Calculated properties

When trigonal Ti2Ru5OsAl4 in P-3m1 is calculated with SCAN, the heat of formation is -0.88 eV atom⁻¹. When tetragonal Gd3LuPa4O16 in P-4m2 is calculated with r²SCAN, the heat of formation is -3.97 eV atom⁻¹. We ran r²SCAN on orthorhombic KGdSiO4 in Pnma and found that its heat of formation is -3.13 eV atom⁻¹. When triclinic Ag2VO2(AsO4) in P-1 is calculated with r²SCAN, the heat of formation is -1.42 eV atom⁻¹. When triclinic Ba7Ca8Be(O2)16 in P1 (without spin polarization) is calculated with PBE0, the heat of formation is -1.87 eV atom⁻¹. When triclinic Ti8Ge16O47Se in P1 is calculated with HSE, the heat of formation is -2.12 eV atom⁻¹. When tetragonal Ca2GeN2 in P4_2/mbc is calculated with r²SCAN, the heat of formation is -0.97 eV atom⁻¹. When tetragonal LaTiN2 in P4/nmm is calculated with GGA-PBEsol, the heat of formation is -1.59 eV atom⁻¹. When monoclinic ThZrO4 in P2/c is calculated with r²SCAN, the heat of formation is -3.93 eV atom⁻¹. When rhombohedral HfNiAs in R3m is calculated with r²SCAN, the heat of formation is -0.81 eV atom⁻¹. When Ba8ScHf3Ta4O24 in Pm-3m is calculated with r²SCAN, the heat of formation is -3.41 eV atom⁻¹. We ran r²SCAN on triclinic Lu2Bi2Hf3O12 in P-1 and found that its heat of formation is -3.12 eV atom⁻¹. We ran r²SCAN on orthorhombic CoFe4Te4 in Pmm2 and found that its heat of formation is -0.10 eV atom⁻¹. When LuHf2Pt3Sn2Bi in Imm2 is calculated with r²SCAN, the heat of formation is -1.06 eV atom⁻¹. When rhombohedral Zn2Ni3O8 in R-3m is calculated with r²SCAN+U, the heat of formation is -0.92 eV atom⁻¹. When Y3Bi12IrO24 in R-3 is calculated with r²SCAN, the heat of formation is -1.64 eV atom⁻¹. We ran r²SCAN+rVV10 on LaSbTe in P4/nmm and found that its heat of formation is -1.49 eV atom⁻¹. When tetragonal OsGa2 in I4/mmm is calculated with r²SCAN, the heat of formation is -0.17 eV atom⁻¹. When orthorhombic Cu17AlP9 in Pmm2 is calculated with r²SCAN, the heat of formation is -0.14 eV atom⁻¹. When cubic Si2TeO7 in Pa-3 is calculated with r²SCAN, the heat of formation is -2.13 eV atom⁻¹. We ran r²SCAN+rVV10 on triclinic TcAs23Te24Se24 in P1 and found that its heat of formation is -0.04 eV atom⁻¹. When Al3Ge2 in P4132 is calculated with r²SCAN, the heat of formation is 0.30 eV atom⁻¹. When monoclinic Mg15Ga4O21 in Cm is calculated with HSE, the heat of formation is -2.58 eV atom⁻¹. When triclinic BeV2O6 in P-1 is calculated with r²SCAN+U, the heat of formation is -2.44 eV atom⁻¹.